Simulation summary

compound & space group & case & expt. & functional & remark & result \\
\hline
h-magnesium monoxide & - & (0001) surface, 8.5-Å-thick slab & MgO (Fm-3m): ionisation energy = 9.1 eV (UPS) & DFT (PBE) & - & VBM depth below vacuum 5.6 eV \\
WSTe & P3̄m1, trigonal & 2D sheet, 3 layers thick & - & DFT-LDA & - & calculated min. direct gap 1.494 eV \\
Cu₃Zn₂ & Immm, orthorhombic & (001) surface, 6.7-Å-thick slab & - & DFT (PBE) & - & WF 4.3 eV \\
Zr₃C₂N & P6₃22, hexagonal & - & - & r2SCAN meta-GGA & doubtful: it includes the strain energy of another functional's geometry & formation energy per atom -1.2 eV atom⁻¹ \\
LiAg2Cd & Fm-3m & (110) surface, 9.1 Å film & - & r2SCAN+D4 & doubtful & density of states within about 0.2 eV of the Fermi energy 0.391 states/eV per atom \\
WSSe & P3̄m1, trigonal & 2D sheet, 1 layer thick & - & vdW-DF-cx & doubtful: it includes the strain energy of another functional's geometry & formation energy per atom -0.7 eV atom⁻¹ \\
ordered TaAs₀.₅P₀.₅ & Imm2, orthorhombic & (100) surface, 6.8-Å-thick slab & - & DFT (PBE) & - & WF 4.8 eV \\
TiBiRu₂O₆ & R3, rhombohedral & - & - & optB88-vdW & - & highest spin magnetic moment among all atomic sites 0.503 μB \\
Co₁₀AgPd₃ & Pm, monoclinic & - & - & MACE-MPA-0 (machine-learned potential) & - & mean atomic volume 13 A^3/atom \\
Zr₂GaSb & Amm2, orthorhombic & (010) surface, 3.9-Å-thick slab & - & DFT (PBEsol) & - & surface energy γ 1.8 J m-2 \\
Be₂Al₃GaO₈ & Pm, monoclinic & Cd_{Al} (site 2 of 3), 1 out of 9 & - & RPBE & - & total magnetic moment per cell 0.996 μB; highest spin magnetic moment among all atomic sites 0.463 μB \\
ScAlO3 & R3m & (11-20) surface, 11.2 Å film & - & DFT (PBEsol) & - & mean NN distance 1.873 Å; vertical distance between the film's topmost and bottommost nuclei 10.84 Å; minimum atomic pair distance r_min 1.719 Å \\
hexagonal divanadium nitride & - & Bᵢ[0], cell size N_atoms = 27 & - & revPBE & - & density of states within about 0.4 eV of the Fermi energy 0.636 states/eV per atom \\
RbSrCO₃F & P6̄m2, hexagonal & (112̄0) surface, 7.9-Å-thick slab & - & HSE06 hybrid DFT & - & calculated min. direct gap 4.973 eV \\
Ba₂LaTaO₆ & C2/m, monoclinic & (010) surface, 12.1-Å-thick slab & - & DFT (PBE) & - & EA 1.7 eV \\
CdInAlS4 & - & neutral In-on-S antisite (next to 3 Al) in a sheet, 28-atom cell, from the pure elements & - & DFT (PBE) & - & energy of formation 4.0 eV \\
CdHgSTe & R3m & (11-20) surface, 8.9 Å film & - & DFT (PBEsol) & - & VBM depth below vacuum 5.5 eV \\
trisilicon tetranitride & - & (0001) thin film, t ≈ 7 Å, outermost N atoms replaced with As & - & DFT (PBEsol) & - & mean NN distance 1.789 Å; thickness t measured between outermost atomic centres 8.265 Å; nearest-neighbor distance between a substituted site and the rest of the film 2.813 Å \\
CoNiGeSi & Pmc2₁, orthorhombic & (010) surface, 17.5-Å-thick slab & - & DFT (PBE) & - & WF 4.3 eV \\
ordered Mg₀.₅Zn₀.₅O & P3m1, trigonal & F_{O} (next to 3 Mg and 1 Zn), 1 out of 18 & - & SevenNet-l3i5 (machine-learned potential) & - & substitutional energy -0.1 eV \\
molybdenum(IV) oxide & - & (100) thin film, t ≈ 9 Å, outermost O atoms replaced with S & - & DFT-LDA & - & magnetic moment per atom 0.2 Bohr magnetons per atom \\
TaNbSe₈I & I422, tetragonal & - & - & r2SCAN meta-GGA & doubtful: it includes the strain energy of another functional's geometry & E_mix (ref. Ta₂Se₈I and Nb₂Se₈I, both I422) 0.059 meV per atom \\
Li3AgCl3Br & I4mm & (100) surface, 12.9 Å film & - & DFT (PBE) & - & VBM depth below vacuum 5.8 eV \\
PtAl & P4/mmm, tetragonal & (110) surface, 18.1-Å-thick slab & - & DFT-LDA & - & density of states within about 0.2 eV of the Fermi energy 0.336 states/eV per atom \\
MnP-type platinum monosilicide & - & (001) surface, 11.9-Å-thick slab & - & vdW-DF-cx & - & density of states within about 0.2 eV of the Fermi energy 0.282 states/eV per atom \\
Fe₂CoNi & Pmmm, orthorhombic & (110) surface, 7.9-Å-thick slab & - & DFT-LDA & - & mean NN distance 2.394 Å; vertical distance between the film's topmost and bottommost nuclei 5.953 Å; minimum atomic pair distance r_min 2.383 Å \\
Ga₃AlP₃As & Cm, monoclinic & (010) surface, 9.8-Å-thick slab & - & DFT (PBEsol) & - & EA 4.3 eV \\
tantalum tetratelluride & - & (110) thin film, approximately 9 Å thick & - & HSE06 hybrid DFT & doubtful & WF 4.0 eV \\
rock-salt SnSb & Fm-3m & neutral H interstitial, 32-atom cell, Sb-rich & - & DFT-LDA & doubtful: it includes the strain energy of another functional's geometry & energy of formation 0.5 eV \\
fcc copper & - & - & - & WC & - & density of states within about 0.4 eV of the Fermi energy 0.284 states/eV per atom \\
Cs3RbGa4S8 & C2 & - & - & DFT (PBE) & - & CBM effective mass 0.33 m₀ \\
TiNiAl₂ & I4/mmm, tetragonal & - & - & MACE-MPA-0 (machine-learned potential) & - & formation energy per atom -0.3 eV atom⁻¹ \\